The open step along [11-2] on the (111) surface of NiSi2 (fluorite structure, unreconstructed, one layer high) was studied in r2SCAN+rVV10 on rescaled PBEsol geometries (remark: this method missed its lab check), where its isolated-step energy per unit length (extrapolated from terrace widths of 3.8 to 13.3 Å) equals 169.3 meV/Å.